Calculated properties

Compound & Symmetry & Functional & Magnetization M [Bohr magnetons per atom] \\
\hline
Sn2Fe & Fmmm, orthorhombic & RPBE & 0.0 \\